Simulation summary

We ran r2SCAN+rVV10 on a free-standing (011) film of 8 cation layers cut from polar orthorhombic (Pca21) ZrO2 (polar axis c, with 1 HF taken up on each face per 38 Å² cell) (remark: not checked against measurements) and found that its energy of the parent bulk crystal relative to the bulk monoclinic (P21/c) phase is 34.8 meV per cation.
We ran PBEsol on r2SCAN+rVV10 geometries on a free-standing cubic (P-43m) HfO2(111) slab with 2 cation layers (bare) (remark: not checked against measurements) and found that its energy of the parent bulk crystal relative to the bulk monoclinic (P21/c) phase is 155.8 meV per cation.
When a freestanding Hf0.5Zr0.5O2 membrane with (011) faces and 8 cation layers, derived from the polar oIII polymorph (Pca2_1) (polar axis c, Hf and Zr in alternate planes, with 3 × (O replaced by NH) on each face per 37 Å² cell) is calculated with PBEsol on r2SCAN+rVV10 geometries (remark: not checked against measurements), the energy of the parent bulk crystal relative to the bulk monoclinic (P21/c) phase is 55.2 meV per cation.